CsAg2GaF6 (R-3)
functional: r2SCAN shifted to the HSE06 gap
onset of direct absorption at 1 per μm: 4.85 eV
theoretical onset above band gap: 0.55 eV
onset of direct absorption at 10 per μm: 7.34 eV
direct absorption at 589 nm: 0.00 per μm
efficiency of an ideal solar cell 0.5 μm thick by direct absorption: 0.0 %

SrAu2P (I-4m2)
functional: r2SCAN meta-GGA
volume: 23.0 Å³/atom

Hf5MoRu4 (P4/mmm)
functional: r2SCAN meta-GGA
reflectance (450 nm): 48 %
reflectance (550 nm): 51 %
reflectance (633 nm): 56 %
reflectance (650 nm): 56 %

NbWPd (P4/nmm)
functional: r2SCAN meta-GGA
remark: metallic, and in good metals electrons carry most of the heat
bulk over shear modulus: 2.74
longitudinal sound speed: 5.16 km/s
transverse sound speed: 2.56 km/s
mean sound speed: 2.87 km/s
Debye temperature: 338 K
minimum lattice thermal conductivity: 0.89 W/(m K)

Y4CuTeSe2 (P2/m)
functional: r2SCAN+rVV10
field gradient Vzz (Cu): -4.02 ×10²¹ V/m²
field gradient's asymmetry (Cu): 0.79
quadrupole coupling size (Cu): 21.4 MHz
highest NQR line (Cu): 11.7 MHz
field gradient Vzz (Te): 3.86 ×10²¹ V/m²
field gradient's asymmetry (Te): 0.08

La9InSn2 (P4/mmm)
functional: r2SCAN meta-GGA
mean Bader basin volume (La): 29.3 Å³
mean Bader basin volume (In): 41.2 Å³
mean Bader basin volume (Sn): 41.8 Å³

Mg6Ir2Zn (P4_2/mnm)
functional: r2SCAN meta-GGA
mean Bader charge (Mg): 1.50 e
mean Bader charge (Ir): -4.12 e
mean Bader charge (Zn): -0.75 e

Ag5Zn5Ga2 (C2/m)
functional: r2SCAN meta-GGA
absorption of a small sphere in water (400 to 700 nm): 10 μm²/μm³
absorption of a small sphere in water (700 to 1350 nm): 2.0 μm²/μm³

Sc5ZrGa6 (Cmmm)
functional: r2SCAN meta-GGA
resistivity times mean free path along worst axis: 23.4 ×10⁻¹⁶ Ω m²

Cs2Mg3SiAs4 (C222)
functional: r2SCAN+rVV10
elastic constant (C11): 72.9 GPa
elastic constant (C12): 14.3 GPa
elastic constant (C13): 15.3 GPa
elastic constant (C22): 38.2 GPa
elastic constant (C23): 13.2 GPa
elastic constant (C33): 71.4 GPa

TlSbH2F8 (C2/m)
functional: r2SCAN+rVV10
nearest neighbours (H–F): 0.95 Å
nearest neighbours (Sb–F): 1.89 Å
nearest neighbours (Tl–F): 2.85 Å

Th2C3 (I-43d)
functional: r2SCAN meta-GGA
electrons per atom (filled shells, Th 6d): 2.3
band centre from the Fermi level (filled shells, Th 6d): -3.14 eV
electrons per atom (filled shells, Th 5f): 0.6
band centre from the Fermi level (filled shells, Th 5f): -1.78 eV
electrons per atom (filled shells, C 2p): 3.0
band centre from the Fermi level (filled shells, C 2p): -3.93 eV